First-principles data

crystal  system  theory  remark  +1/0 trap level above the GaN valence band edge [eV]
an N vacancy with added F near the interface of Si3N4 on the polar faces of GaN  5.1 Å into the amorphous Si3N4 from interface 1, the Ga face, (0001), of GaN against Si3N4  hybrid DFT (HSE06)  one site in one model; a metastable level; includes a wider rearrangement of the stack; this method missed its lab check  2.33